Calculated properties

We ran r2SCAN+rVV10 on the (100) face of MgMnCu2S4 (space group No. 121) (8.0 Å slab) (remark: doubtful: it includes the strain energy of another functional's geometry) and found that its surface energy is 1.11 J/m2.

We ran r²SCAN on the (110) face of rock salt PbPo (7.0 Å slab) and found that its surface energy is 0.46 J/m2.

When the (101) face of Lu2BiO2 (space group No. 139) (10.9 Å slab) is calculated with r²SCAN, the surface energy is 1.04 J/m2.

When the (101) face of Sc6C2Bi3 (space group No. 139) (13.0 Å slab) is calculated with BEEF-vdW (remark: doubtful: it includes the strain energy of another functional's geometry), the surface energy is 0.92 J/m2.

When the (001) surface of AlSiP3 (space group Pnma) (9.1 Å film) is calculated with GGA-PBEsol, the surface energy is 0.80 J/m2.

When the (110) face of HfTaMn2 (space group No. 123) (4.3 Å slab) is calculated with DFT-LDA (remark: doubtful: it includes the strain energy of another functional's geometry), the surface energy is 2.95 J/m2.

When the (110) surface of Ba4SrAu5 (space group P4/mmm) (11.0 Å film) is calculated with r²SCAN, the surface energy is 0.52 J/m2.

We ran r²SCAN on the (10-10) face of YNi2In (space group No. 194) (3.8 Å slab) and found that its surface energy is 1.67 J/m2.

We ran HSE12s on the (001) face of CaMg2Cu2 (space group No. 12) (10.0 Å slab) (remark: doubtful: it includes the strain energy of another functional's geometry) and found that its surface energy is 0.84 J/m2.

When the (010) surface of IrF4 (space group Fdd2) (9.5 Å film) is calculated with PET-OMat-S (machine-learned potential), the surface energy is 0.59 J/m2.

When the (110) face of MgZrIrAl (space group No. 216) (9.0 Å slab) is calculated with vdW-DF3-opt1 (remark: doubtful: it includes the strain energy of another functional's geometry), the surface energy is 1.68 J/m2.

We ran MEAM (force field) on the (10-10) face of MnCo (space group No. 164) (10.6 Å slab) and found that its surface energy is 1.63 J/m2.

When the (11-20) surface of CoPdNi2 (space group P-6m2) (7.7 Å film) is calculated with vdW-DF-C09 (remark: doubtful: it includes the strain energy of another functional's geometry), the surface energy is 2.75 J/m2.

When the (11-20) face of TiCrC (space group No. 160) (5.9 Å slab) is calculated with MACE-MPA-0 (machine-learned potential), the surface energy is 2.66 J/m2.

We ran r²SCAN on the (010) face of Mg2Nb2O7 (space group No. 12) (4.4 Å slab) and found that its surface energy is 0.83 J/m2.

We ran GGA-PBEsol on the (11-20) surface of Sc4PtCu2Al (space group R-3m) (9.2 Å film) and found that its surface energy is 1.39 J/m2.